{"compound": "gas-phase dissociative ionization e⁻ + IrCp(PMe3) → Ir(PMe3)⁺ + Cp + 2 e⁻", "method": "PBE0-D3(BJ)//ωB97X-D3(BJ)", "remark": "not checked against measurements", "thermochemical threshold E_th(0 K) [eV]": 9.71}
{"compound": "cleavage of the Si–Br bond in Si(SiH3)3–Br (a cluster model of halogen-etched silicon) by H3PO4 in aqueous solution", "system": "3 additional explicit water molecules, 1 M etchant, associative mechanism", "method": "ωB97M-V/C-PCM//B3LYP-D4", "remark": "this method missed its lab check; the change with temperature is unreliable; rough, as its top isn't a saddle", "log10 of the Eyring rate constant per bond (s⁻¹) at 80 °C and 1 M etchant": 6.5, "log10 of the Eyring rate constant per bond (s⁻¹) at 160 °C and 1 M etchant": 5.9}
{"compound": "gas-phase reaction TaCl4(StBu) → TaCl4 + StBu", "method": "a collision-limit estimate on PBE0-D3(BJ)", "remark": "not checked against measurements", "upper-limit estimate of log10(k_∞ / s⁻¹) at T = 200 °C": -9.1, "upper-limit estimate of log10(k_∞ / s⁻¹) at T = 300 °C": -4.1, "upper-limit estimate of log10(k_∞ / s⁻¹) at T = 400 °C": -0.6}
{"compound": "gas-phase reaction SnH3(NEt2) → SnH3 + NEt2", "method": "ωB97M-V//PBE0-D3(BJ)", "remark": "not checked against measurements", "bond dissociation energy at 298 K (as an enthalpy) [kJ/mol]": 245.2, "Gibbs free energy change of the reaction at 298 K and 1 bar [kJ/mol]": 195, "Gibbs free energy change of the reaction at 500 K and 1 bar [kJ/mol]": 161, "Gibbs free energy change of the reaction at 700 K and 1 bar [kJ/mol]": 128}
{"compound": "MgCu4In", "space_group": "F-43m", "method": "DFT (PBEsol)", "remark": "not checked against measurements", "ballistic conductance per unit area across the (001) plane [×10¹⁵ S/m²]": 0.845, "ballistic conductance per unit area across the (110) plane [×10¹⁵ S/m²]": 0.890, "ballistic conductance per unit area across the (111) plane [×10¹⁵ S/m²]": 0.851, "average Sharvin conductance per unit area over all plane orientations [×10¹⁵ S/m²]": 0.871}
{"compound": "gas-phase ion-pair formation e⁻ + tBuBr → tBu⁺ + Br⁻ + e⁻", "system": "parent molecule: tert-butyl bromide", "method": "ωB97M-V//ωB97X-D3(BJ)", "remark": "not checked against measurements", "thermochemical threshold E_th(0 K) [eV]": 6.28}
{"compound": "Ag single atom on free-standing graphene with a V_C defect whose 3 nearest-neighbour atoms are substituted by N", "system": "adsorption configuration, supercell of 71 atoms excluding the adatom", "method": "r2SCAN+rVV10", "work function on the side with the atom [eV]": 3.85}
{"compound": "SiF2* → SiF* + F* step on the Si-terminated IrSi(011) slab (axes b < a < c)", "method": "rev-vdW-DF2", "remark": "not checked against measurements", "energy change of the surface reaction, each species adsorbed on its own [eV]": 0.13}
{"compound": "sodium–hafnium neutral-atom pair in isolation", "system": "lowest electronic state obtained, classical binary collision, repulsive part of the potential only, energy in the centre-of-mass frame", "method": "scalar-relativistic Hartree-Fock", "remark": "not checked against measurements", "transport cross-section σ_tr at E = 100 eV [Å²]": 3.65, "transport cross-section σ_tr at E = 300 eV [Å²]": 2.08, "transport cross-section σ_tr at E = 1000 eV [Å²]": 1.07, "transport cross-section σ_tr at E = 3000 eV [Å²]": 0.535}
{"compound": "amorphous Ga2O3", "system": "O atom (bonded to 3 Ga; to 2 Ga without the defect; 2.41 Å from the defect) at interstitial H (charge -1; as H on metal; nearest metals Ga at 1.6 Å, Ga at 2.0 Å, Ga at 2.7 Å, Ga at 2.8 Å and Ga at 3.2 Å)", "method": "LAK on r2SCAN geometries", "remark": "such values missed their lab check; a learned potential made the glass; usually not the lowest form at this charge", "¹⁷O quadrupole coupling constant (C_Q) [MHz]": -3.72}
{"compound": "the reaction Ti(N(CH3)2)2(C2H5)Cl* → Ti(N(CH3)2)2(C2H4)Cl* + H* on Al-terminated Al3Ti(110)", "method": "r2SCAN+rVV10//rev-vdW-DF2", "remark": "the same calculation in rev-vdW-DF2 missed its lab check; further bonds break past the saddle", "activation energy from the adsorbed reactant [eV]": 0.57}
{"compound": "gas-phase reaction Hf(OMe)4(PH3) → Hf(OMe)4 + PH3", "method": "PBE0-D3(BJ)", "R(Hf-P_LG) in the reactant, LG = leaving group [angstrom]": 3.092, "total Wiberg-Mayer bond index to the leaving ligand": 0.20, "k_rel (relaxed force constant) of the bond undergoing dissociation [N/m]": 10, "Q_Bader(L), L = leaving ligand, reactant geometry [e]": 0.05, "D_e (frozen fragment geometries) [kJ/mol]": 34}
{"compound": "wurtzite ZnO with Ti on 4.17% of the cation sites and compensating vacancies on 4.17% of the cation sites", "system": "stress-free, one quasi-random Zn44Ti2O48 cell", "method": "hybrid DFT (HSE06)", "remark": "not checked against measurements", "c-axis longitudinal acoustic velocity with piezoelectric stiffening [km/s]": 6.10}
{"compound": "pristine Cu(111)", "system": "reaction MoO2Cl2 → MoO2Cl* + Cl* at a full inhibitor layer of acetic acid (bound by AcOH → C2H3O2* + ½ H2; 6.7 per nm²), less one molecule per cell,, in-plane cell area 1.48 nm², pressure of the gas 10 Pa", "method": "transition-state theory on rev-vdW-DF2//r2SCAN+rVV10", "remark": "not checked against measurements; from a constrained structure, not a true saddle; the inhibitors move aside, over an unknown barrier; the product can fall back, so it assumes a further step that takes 1 s; the top may be a constrained point on the way into the layer; with estimated vibrations", "common logarithm of the net per-site reaction rate in s⁻¹ at 250 °C, competition from other reactions ignored": -6.1, "common logarithm of the net per-site reaction rate in s⁻¹ at 400 °C, competition from other reactions ignored": -7.6, "common logarithm of the net per-site reaction rate in s⁻¹ at 550 °C, competition from other reactions ignored": -8.5}
{"compound": "gadolinium–cerium co-doped tetragonal ZrO2 (P42/nmc), on 12.5% and 6.25% of cation sites respectively, with 3.12% of O sites vacant as compensation", "system": "unstressed, disorder represented by a single Zr26Gd4Ce2O62 quasirandom cell", "method": "DFT (r2SCAN)", "remark": "not checked against measurements; the tetragonal cell has distorted in this method", "pseudocubic lattice parameter, shortest axis [angstrom]": 5.175, "b_pc (a_pc ≤ b_pc ≤ c_pc) [angstrom]": 5.182, "largest of the three pseudocubic cell lengths [angstrom]": 5.235}
{"compound": "the gas-phase ligand exchange Rh(C2H4)2Cp + AlCl3 → Rh(C2H4)2Cl + AlCpCl2", "method": "transition-state theory with Eckart tunneling on ωB97M-V//ωB97X-D3(BJ)", "remark": "not checked against measurements; in ωB97M-V at 300 °C it's limited by the products' separation, so only an upper bound; a lower saddle may exist", "common logarithm of the high-pressure limiting rate coefficient in cm³ molecule⁻¹ s⁻¹ at 100 °C": -28.3, "common logarithm of the high-pressure limiting rate coefficient in cm³ molecule⁻¹ s⁻¹ at 200 °C": -24.0, "common logarithm of the high-pressure limiting rate coefficient in cm³ molecule⁻¹ s⁻¹ at 300 °C": -21.3, "common logarithm of the high-pressure limiting rate coefficient in cm³ molecule⁻¹ s⁻¹ at 400 °C": -19.3}
{"compound": "amorphous InGaZnO_x (In/Ga/Zn molar ratio 1/1/4)", "system": "O atom (neighbours Zn at 1.89 Å (which has 3 O), Zn at 2.05 Å (5 O), Zn at 2.06 Å (4 O), Zn at 2.15 Å (4 O); 2.86 Å from the defect) at an O vacancy (charge 0; the missing O was bonded to 4 Zn; nearest metals Zn at 1.7 Å, Zn at 1.8 Å, Zn at 2.0 Å, Zn at 2.1 Å and Zn at 2.8 Å)", "method": "DFT (r2SCAN)", "remark": "such values missed their lab check; a learned potential made the glass", "¹⁷O quadrupole coupling constant (C_Q) [MHz]": -3.24, "asymmetry parameter of the nuclear quadrupole interaction": 0.84}
{"compound": "Ge", "space_group": "Fd-3m", "system": "gallium replacing germanium at the intrinsic stacking fault on the (111) plane, q = 0, impurity together with the carrier it contributes, as at high dopant concentration", "method": "PBEsol on rescaled r2SCAN geometries (VASP)", "remark": "not checked against measurements", "segregation energy at the site closest to the fault plane (negative = bound) [eV]": -0.026}
{"compound": "gaseous [V(OMe)4]2", "method": "ωB97M(2)//PBE0-D3(BJ)", "remark": "a ground state's spin is unsure", "E_BS − E_T (broken-symmetry singlet vs triplet) [kJ/mol]": 0.2}
{"compound": "gas-phase reaction MgCp2(SMe2) → MgCp2 + Me2S", "method": "CCSD(T)//PBE0-D3(BJ)", "remark": "not checked against measurements", "bond dissociation energy at 298 K (as an enthalpy) [kJ/mol]": 14.4}
{"compound": "first transition structure for hydrolytic Si–N bond scission aided by H2SO4 in Si(NH2)2F-NHSiH3 (a molecular model of silicon nitride) in aqueous medium", "system": "3 further explicit waters, etchant at 1 mol/L, its parts already together, associative path; at this point: Si-O forms", "method": "B3LYP-D4/C-PCM", "d(Si–N) for the bond to the leaving group [angstrom]": 1.687, "absolute value of the imaginary frequency [cm^-1]": 35, "forming Si–O bond distance [angstrom]": 2.752, "∠(incoming group···central atom–leaving group) [°]": 79}
{"compound": "orthorhombic Hf0.5Zr0.5O2(100) on amorphous SiO2", "system": "model's 42 O atoms bonded to two Hf and two Zr in the orthorhombic Hf0.5Zr0.5O2 in a stack", "method": "PBEsol on HSE06 geometries", "remark": "atoms' shifts narrowly missed their lab check; one small model of the interface; the alloy is an ordered stand-in", "mean initial-state O 1s binding-energy shift (relative to the mean line inside the orthorhombic Hf0.5Zr0.5O2) [eV]": 0.16, "lowest initial-state O 1s binding-energy shift (relative to the mean line inside the orthorhombic Hf0.5Zr0.5O2) [eV]": -0.33, "highest initial-state O 1s binding-energy shift (relative to the mean line inside the orthorhombic Hf0.5Zr0.5O2) [eV]": 0.45}
{"compound": "gas-phase reaction AuCl(NH3) → AuCl + NH3", "method": "a collision-limit estimate on CCSD(T)//PBE0-D3(BJ)", "remark": "not checked against measurements", "upper-limit estimate of log10(k_∞ / s⁻¹) at T = 200 °C": -3.7, "upper-limit estimate of log10(k_∞ / s⁻¹) at T = 300 °C": 0.0, "upper-limit estimate of log10(k_∞ / s⁻¹) at T = 400 °C": 2.6}
{"compound": "bare α-Al2O3(0001)", "system": "surface Al atom (bonded to H and 3 O; 0.6 Å above the adsorbate-free surface's top heavy atom) beside reacted trisilylamine (split into H8NSi3 (on Al and O) and H (on Al)), coverage 0.73 per nm²", "method": "r2SCAN ΔSCF on r2SCAN+rVV10 geometries", "remark": "its lab check passed, but had no case like this; other products may be lower", "ΔE_B(Al 2p3/2) relative to the substrate line [eV]": -1.07, "Al 2p3/2 BE shift from the substrate line (initial-state part only) [eV]": -1.35, "final-state contribution to the Al 2p3/2 core-level shift relative to the substrate peak [eV]": 0.28}
{"compound": "Y3Zn11", "space_group": "Immm", "system": "r2SCAN structure, axes a < b < c", "method": "DFT (PBEsol)", "resistivity–mean free path product for transport along a, constant-λ approximation [×10⁻¹⁶ Ω m²]": 11.2, "ρ₀λ product along b (constant mean free path approximation) [×10⁻¹⁶ Ω m²]": 20.9, "c-axis ρ₀λ figure of merit in the constant-mean-free-path approximation [×10⁻¹⁶ Ω m²]": 18.5, "ρ_0λ from the directionally averaged conductivity in the constant-mean-free-path approximation [×10⁻¹⁶ Ω m²]": 15.7}
{"compound": "an isolated pair of neutral Ru and Cd atoms", "system": "lowest electronic state found", "method": "scalar-relativistic r2SCAN", "energy separation of the two lowest-lying electronic configurations found at an internuclear distance of 0.35 Å [eV]": 0.38, "energy separation of the two lowest-lying electronic configurations found at an internuclear distance of 0.45 Å [eV]": 0.47, "energy separation of the two lowest-lying electronic configurations found at an internuclear distance of 0.5 Å [eV]": 0.18, "energy separation of the two lowest-lying electronic configurations found at an internuclear distance of 0.7 Å [eV]": 0.39, "energy separation of the two lowest-lying electronic configurations found at an internuclear distance of 0.8 Å [eV]": 0.02, "energy separation of the two lowest-lying electronic configurations found at an internuclear distance of 0.9 Å [eV]": 0.37}
{"compound": "Pd3Pb", "space_group": "Pm-3m", "system": "r2SCAN structure", "method": "hybrid DFT (HSE06)", "ballistic conductance per unit area across the (001) plane [×10¹⁵ S/m²]": 0.136, "ballistic conductance per unit area across the (110) plane [×10¹⁵ S/m²]": 0.142, "ballistic conductance per unit area across the (111) plane [×10¹⁵ S/m²]": 0.143}
{"compound": "Ru2Al3", "space_group": "I4/mmm", "system": "F migration by the interstitial mechanism, in the slowest direction, along [001]", "method": "r2SCAN + harmonic transition-state theory", "remark": "not checked against measurements; the barrier differs much at the rougher settings that chose the path; most of the impurity would be trapped at vacancies, so a measured diffusivity would be lower", "log10 of the diffusion coefficient in m²/s at 100 °C": -37.3, "log10 of the diffusion coefficient in m²/s at 400 °C": -23.7, "log10 of the diffusion coefficient in m²/s at 800 °C": -17.4, "Arrhenius activation energy E_a of diffusion at 400 °C [eV]": 2.26, "log₁₀ of the diffusivity prefactor in m²/s at 400 °C": -6.8}
{"compound": "gas-phase reaction RuF5 + SiH4 → RuHF4 + SiH3F", "method": "transition-state theory on PBE0-D3(BJ)", "remark": "not checked against measurements; the reactants first form a complex; oxidative addition wasn't searched", "log10 of the effective first-order rate constant in s⁻¹ for 100 Pa of coreactant at 400 °C": 6.2}
{"compound": "t-ZrO2:La (P42/nmc) with 6.25% La on the cation sublattice and 1.56% charge-compensating V_O on the O sublattice", "system": "in-plane cell vectors of the polar phase's (001) plane scaled by -2% biaxial strain, own orientation of lowest energy, one special quasi-random Zr30La2O63 cell", "method": "DFT (LDA)", "remark": "not checked against measurements", "one third of the trace of the optical dielectric tensor": 5.53}
{"compound": "amorphous LaAlO3", "system": "reaction La-O + H2O → La-OH + H-O of one molecule with one La-O bond, at one 2.5 Å bond picked as typical, with the attacked La bonded to 8 O, and the leaving O to 1 Al and 3 La at angles of 92°, 98° and 104° to the bond", "method": "PBE0-D3(BJ) on r2SCAN+rVV10 geometries", "remark": "a learned potential made the glass", "calculated E_g(Γ) before the molecule arrives [eV]": 5.87, "calculated cell bandgap at the Γ point with the molecule adjacent, prior to reaction [eV]": 5.96}
{"compound": "gaseous CH2Cl", "system": "name: chloromethyl radical", "method": "ωB97M-V without VV10//ωB97X-D3(BJ)", "dipole moment [D]": 1.03}